Calculated properties

r²SCAN run on Ti2NbNi2Zn2 in R-3m finished: average interband contribution to Im(ε) in the 800–2500 nm range = 48
r²SCAN run on Ca2Au17 in R-3m finished: average interband contribution to Im(ε) in the 800–2500 nm range = 44
r2SCAN+rVV10 run on Y6InSe5 in C2/m finished: average interband contribution to Im(ε) in the 800–2500 nm range = 11
r²SCAN run on HfFe2Si2 in I4/mmm finished: average interband contribution to Im(ε) in the 800–2500 nm range = 38
r²SCAN run on ScNiAlN in P4/nmm finished: average interband contribution to Im(ε) in the 800–2500 nm range = 17
r²SCAN run on Nb3MoRu in Cmcm finished: average interband contribution to Im(ε) in the 800–2500 nm range = 46
r2SCAN+rVV10 run on Y5SnSe4 in I4/m finished: average interband contribution to Im(ε) in the 800–2500 nm range = 6.5
r²SCAN run on Mg2PtSi2 in C2/m finished: average interband contribution to Im(ε) in the 800–2500 nm range = 23
r²SCAN run on Sc4AuC2P in P-6m2 finished: average interband contribution to Im(ε) in the 800–2500 nm range = 13
r2SCAN+rVV10 run on Y4Bi3P in Cmmm finished: average interband contribution to Im(ε) in the 800–2500 nm range = 10
r²SCAN run on Mg4Au in I4/m finished: average interband contribution to Im(ε) in the 800–2500 nm range = 62
r²SCAN run on PrRu4B4 in I41/acd finished: average interband contribution to Im(ε) in the 800–2500 nm range = 30
r²SCAN run on Rh5Pt3 in P4/mmm finished: average interband contribution to Im(ε) in the 800–2500 nm range = 72
r²SCAN run on SrIr2Sb2 in C2/m finished: average interband contribution to Im(ε) in the 800–2500 nm range = 16
r²SCAN run on BaAlSn3 in I4mm finished: average interband contribution to Im(ε) in the 800–2500 nm range = 15
r²SCAN run on SrAu4Al in Cmcm finished: average interband contribution to Im(ε) in the 800–2500 nm range = 57
r²SCAN run on Zr9Re4B in P63/mmc finished: average interband contribution to Im(ε) in the 800–2500 nm range = 46
r²SCAN run on Y3Pd4Si4 in Immm finished: average interband contribution to Im(ε) in the 800–2500 nm range = 20
r²SCAN run on Sc2Ir2Ga in Immm finished: average interband contribution to Im(ε) in the 800–2500 nm range = 29
r²SCAN run on YPdGe2 in R-3m finished: average interband contribution to Im(ε) in the 800–2500 nm range = 22
r²SCAN run on Y3AuC in Pnma finished: average interband contribution to Im(ε) in the 800–2500 nm range = 20
r²SCAN run on Cu3Ag in Pmmm finished: average interband contribution to Im(ε) in the 800–2500 nm range = 6.3
r²SCAN run on HfIrAu in I4mm finished: average interband contribution to Im(ε) in the 800–2500 nm range = 32
r²SCAN run on SrGa2Ge2 in P-3m1 finished: average interband contribution to Im(ε) in the 800–2500 nm range = 5.7